clean Cu(111), reaction RuO4 → RuO3* + O* at a full inhibitor layer of butanethiol (bound by BuSH → C4H9S* + ½ H2; 6.1 per nm²), A = 1.48 nm², P = 10 Pa by transition-state theory on optB88-vdW//r²SCAN+rVV10 (remark: not checked against measurements; from a constrained structure, not a true saddle; includes a rearrangement of the surface; the inhibitors move aside, over an unknown barrier; the top may be a constrained point on the way into the layer; the top of the way in, as none of the reaction's own was located; with estimated vibrations) → log10 kr (reverse reaction, kr in s⁻¹) at 250 °C -6.1
pristine (100) surface of TiN, reaction [C8H17O3P]H* + MoCl5 → [C8H17O3P]MoCl4* + HCl at a full inhibitor layer of octylphosphonic acid (bound by OctPO3H2 → PC8H18O3* + ½ H2; 5.0 per nm²), less one molecule per cell,, A = 1.78 nm², P = 10 Pa by transition-state theory on optB88-vdW//r²SCAN+rVV10 (remark: not checked against measurements; an unconfirmed saddle; each molecule is taken to wait as the bound ion; with estimated vibrations) → log10 kr (reverse reaction, kr in s⁻¹) at 400 °C 7.3, log10 of the probability of reaction per gas-surface collision at 400 °C -7.7
a-HfO2 (6.7 OH/nm²), reaction Hf(NEtMe)4 → HfC12H32N4(H)* (in which the surface's O-H bond parts, with what it took from the surface in brackets; Hf(NEtMe)4 = tetrakis(ethylmethylamido)hafnium) at a full inhibitor layer of butanethiol (bound by BuSH + OH* → C4H9S* + H2O; 3.3 per nm²), A = 1.19 nm², P = 10 Pa by transition-state theory on rev-vdW-DF2//r²SCAN+rVV10 (remark: not checked against measurements; from a constrained structure, not a true saddle; one patch of a glass that a learned potential made; the top may be a constrained point on the way into the layer; with estimated vibrations) → log10 kr (reverse reaction, kr in s⁻¹) at 250 °C 1.2
clean W(110), reaction C2H3O2* → C2H3O* + O* at a full inhibitor layer of acetic acid (bound by AcOH → C2H3O2* + ½ H2; 7.4 per nm²), slab cell with a surface area of 1.48 nm² by transition-state theory on optB88-vdW//r²SCAN+rVV10 (remark: r2SCAN+rVV10 missed its lab check on layers' densities and losses; the products may lie far above their lowest places; with estimated vibrations) → log10 kr (reverse reaction, kr in s⁻¹) at 250 °C 11.0
clean Mo(110), reaction MoO2Cl2 → MoOCl2* + O* at a full inhibitor layer of (dimethylamino)dimethyl(octyl)silane (bound by SiMe2(nOct)(NMe2) → SiC12H28N* + ½ H2; 2.6 per nm²), A = 1.54 nm², P = 10 Pa by transition-state theory on rev-vdW-DF2//r²SCAN+rVV10 (remark: not checked against measurements; from a constrained structure, not a true saddle; other bonds change too; the top may be a constrained point on the way into the layer; with estimated vibrations) → log10 kr (reverse reaction, kr in s⁻¹) at 400 °C -10.1